Simulation summary

Crystal & Space group & System & Method & Remark & E − E(Cm order, 25% unlike pairs) [meV per atom] \\
\hline
Sn₃Ge₅S₈ & Cm & Cm-ordered, unlike-pair fraction 38% & BLYP & doubtful: it includes the strain energy of another functional's geometry & 1.638 \\